Computed values

Task: estimate the rev-vdW-DF2 result for Al(CH3)2Cl adsorbed on Al/Sc-terminated Al3Sc(111) precovered with 2.5 Me-amd per nm² (2.03 nm² cell, Me-amd: N,N'-dimethylacetamidinate).
Answer: Bader charge on the adsorbate (net) -0.47 e, Δφ on adsorption 0.51 eV and largest harmonic frequency of the adsorbed species 3011 cm⁻¹

Task: estimate the rev-vdW-DF2 result for the reaction Rh(acac)(cod)* → Rh(cod)* + acac* on Rh(211) precovered with 11.2 H per nm² (1.78 nm² cell, acac: acetylacetonate, cod: 1,5-cyclooctadiene) (remark: this method missed its lab check on clean surfaces' barriers; any barrier to entering the layer is left out; only an estimate, as no saddle converged).
Answer: transition-state energy relative to the gas-phase reactant -1.94 eV